Simulation summary

Compound, Symmetry, Functional, Calculated band gap E_g [eV]
BaCaSi, "Pnma, No. 62", HSE06 hybrid DFT, 0.7